According to GFN1-xTB (tight binding), SnSi7 [Cm] (+3% uniaxial strain along [100]) has a volume per atom of 23.3 A^3/atom.